First-principles data

Task: estimate the r²SCAN with independent particles and G0W0's gap, at 589 nm result for brownmillerite barium indium oxide (gap: G0W0, wavelength: 589, thickness: 500).
Answer: n at 589 nm (for ħω < direct E$_{g}$) 2.01 and birefringence at 589 nm (if below the direct band gap) 0.086

Task: estimate the r²SCAN with independent particles and HSE06's gap, at 589 nm result for cesium ruthenate(VI) (space group Pnma) (gap: HSE06, wavelength: 589, thickness: 200).
Answer: n at 589 nm (for ħω < direct E$_{g}$) 1.91 and birefringence at 589 nm (if below the direct band gap) 0.034

Task: estimate the r²SCAN+U with independent particles and HSE06's gap, at 589 nm result for the indium vanadium oxide In$_{2}$V$_{2}$O$_{7}$ (space group C2/m) (gap: HSE06, wavelength: 589, thickness: 500).
Answer: n at 589 nm (for ħω < direct E$_{g}$) 2.648 and birefringence at 589 nm (if below the direct band gap) 1.392

Task: estimate the r²SCAN with independent particles and HSE06's gap, at 589 nm result for titanium oxide sulfate (space group Pnma) (gap: HSE06, wavelength: 589, thickness: 500).
Answer: n at 589 nm (for ħω < direct E$_{g}$) 1.91 and birefringence at 589 nm (if below the direct band gap) 0.145

Task: estimate the r²SCAN with independent particles and HSE06's gap, at 589 nm result for the magnesium zinc telluride Mg$_{2}$ZnTe$_{3}$ (space group Cc) (gap: own, wavelength: 589, thickness: 500).
Answer: n at 589 nm (for ħω < direct E$_{g}$) 2.59 and birefringence at 589 nm (if below the direct band gap) 0.012

Task: estimate the r²SCAN with independent particles and HSE06's gap, at 589 nm result for the bismuth titanium oxide Bi$_{2}$TiO$_{5}$ (space group Cmc2$_{1}$) (gap: HSE06, wavelength: 589, thickness: 500).
Answer: n at 589 nm (for ħω < direct E$_{g}$) 2.24 and birefringence at 589 nm (if below the direct band gap) 0.030

Q: What does r²SCAN with independent particles and HSE06's gap, at 589 nm give for tristrontium aluminate (space group I4/mmm) (gap: HSE06, wavelength: 589, thickness: 500)?
A: The n at 589 nm (for ħω < direct E$_{g}$) is 1.82 and the birefringence at 589 nm (if below the direct band gap) is 0.026.

Q: What does r²SCAN with independent particles and HSE06's gap, at 589 nm give for low-temperature germanium disulphide (space group Fdd2) (gap: HSE06, wavelength: 589, thickness: 500)?
A: The n at 589 nm (for ħω < direct E$_{g}$) is 2.38 and the birefringence at 589 nm (if below the direct band gap) is 0.059.

Task: estimate the r²SCAN+rVV10 with independent particles and r²SCAN+rVV10's gap, at 589 nm result for InNb3O9 (space group P21) (gap: own, wavelength: 589, thickness: 500).
Answer: n at 589 nm (for ħω < direct E$_{g}$) 2.53 and birefringence at 589 nm (if below the direct band gap) 0.020

Task: estimate the r²SCAN with independent particles and HSE06's gap, at 589 nm result for CaTe$_{3}$O$_{8}$ (space group C2/c) (gap: HSE06, wavelength: 589, thickness: 500).
Answer: n at 589 nm (for ħω < direct E$_{g}$) 2.17 and birefringence at 589 nm (if below the direct band gap) 0.184

Task: estimate the r²SCAN with independent particles and HSE06's gap, at 589 nm result for the manganese tungsten oxide Mn$_{3}$WO$_{6}$ (space group R-3) (gap: HSE06, wavelength: 589, thickness: 500).
Answer: n at 589 nm (for ħω < direct E$_{g}$) 2.56 and birefringence at 589 nm (if below the direct band gap) 0.033

Task: estimate the r²SCAN with independent particles and HSE06's gap, at 589 nm result for cristobalite-type BPO4 (space group I-4) (gap: HSE06, wavelength: 589, thickness: 500).
Answer: n at 589 nm (for ħω < direct E$_{g}$) 1.594 and birefringence at 589 nm (if below the direct band gap) 0.013

Task: estimate the r²SCAN with independent particles and G0W0's gap, at 589 nm result for rutile SnO2 (space group P42/mnm) (gap: G0W0, wavelength: 589, thickness: 500).
Answer: n at 589 nm (for ħω < direct E$_{g}$) 1.94 and birefringence at 589 nm (if below the direct band gap) 0.075

Task: estimate the r²SCAN with independent particles and HSE06's gap, at 589 nm result for wolframite-type magnesium wolframate (gap: HSE06, wavelength: 589, thickness: 500).
Answer: n at 589 nm (for ħω < direct E$_{g}$) 2.144 and birefringence at 589 nm (if below the direct band gap) 0.109

Q: What does r²SCAN with independent particles and HSE06's gap, at 589 nm give for thortveitite (Sc2Si2O7) (space group C2/m) (gap: HSE06, wavelength: 589, thickness: 500)?
A: The n at 589 nm (for ħω < direct E$_{g}$) is 1.78 and the birefringence at 589 nm (if below the direct band gap) is 0.062.

Q: What does r²SCAN with independent particles and HSE06's gap, at 589 nm give for ν-dysprosium orthoborate (gap: HSE06, wavelength: 589, thickness: 500) (remark: 4f levels left out)?
A: The n at 589 nm (for ħω < direct E$_{g}$) is 1.817 and the birefringence at 589 nm (if below the direct band gap) is 0.101.